## stepped Si(001)-2x1:H surface, SB steps, rebonded edge structure, reaction SiH4(g) + H* → SiH3* + H2(g) (exchange with a surface group; the molecule's Si atom gives one of its own H atoms to the leaving group, and takes the surface's) at a surface Si atom that is rebonded to a step, 4.73 nm² slab cell
transition-state theory on rev-vdW-DF2//r2SCAN+rVV10 results
remark: not checked against measurements
log10 of the reaction rate per free site in s⁻¹ from the gas at 1 Torr and 400 °C: -9.8
log10 of the reaction rate per free site in s⁻¹ from the gas at 1 Torr and 600 °C: -6.3
log10 of the reaction rate per free site in s⁻¹ from the gas at 1 Torr and 800 °C: -4.1
log10 of the reaction rate per free site in s⁻¹ from the gas at 1 Torr and 1000 °C: -2.5